Simulation summary

MgHf2O5 (Cmcm); r²SCAN; ρ: 7.315 g/cm^3; mean NN distance: 2.008 Å; a-axis lattice constant: 3.939 Å; b: 10.26 Å; unit-cell parameter c: 10.36 Å; mean interatomic distance between hafnium and its 6 nearest neighbouring atoms: 2.082 Å